Computed values

| Compound | Symmetry | Theory | Remark | net magnetic moment μ [Bohr magnetons per atom] |
|---|---|---|---|---|
| Nd2Zn5Ge3 | Amm2 | r2SCAN | 4f moments left out | 0.0 |